{"compound": "rhombohedral Bi₃SbSe₆", "space_group": "R3̄m", "method": "r2SCAN+rVV10", "density [g/cm³]": 7.10, "energy above competing phases [meV/atom]": 4, "cohesive energy [eV/atom]": 3.06}
{"compound": "Na2MnGeO4", "space_group": "Pc", "method": "r2SCAN+U", "density [g/cm³]": 3.56, "energy above competing phases [meV/atom]": -16}
{"compound": "trigonal IrGe₄", "space_group": "P3₁21", "method": "DFT (r2SCAN)", "density [g/cm³]": 9.16, "energy above competing phases [meV/atom]": 38, "cohesive energy [eV/atom]": 4.65, "states at Fermi level [per eV per atom]": 0.23}
{"compound": "orthorhombic K₂CuAsSe₄", "space_group": "Fddd", "method": "DFT (r2SCAN)", "density [g/cm³]": 3.88, "energy above competing phases [meV/atom]": 41, "cohesive energy [eV/atom]": 3.00}
{"compound": "orthorhombic CdVO₃Cl", "space_group": "Pnma", "method": "r2SCAN+rVV10", "density [g/cm³]": 4.26, "energy above competing phases [meV/atom]": 16, "cohesive energy [eV/atom]": 4.76}
{"compound": "triclinic RbLiSe₂O₇", "space_group": "P1̄", "method": "DFT (r2SCAN)", "density [g/cm³]": 3.57, "energy above competing phases [meV/atom]": 0, "cohesive energy [eV/atom]": 3.68}
{"compound": "ZrAuIn", "space_group": "P-62m", "method": "r2SCAN+rVV10", "density [g/cm³]": 11.09, "energy above competing phases [meV/atom]": 95, "cohesive energy [eV/atom]": 4.66, "states at Fermi level [per eV per atom]": 0.56}
{"compound": "monoclinic BaCu₂Ga₂", "space_group": "C2/m", "method": "DFT (r2SCAN)", "density [g/cm³]": 5.99, "cohesive energy [eV/atom]": 3.40, "states at Fermi level [per eV per atom]": 0.415}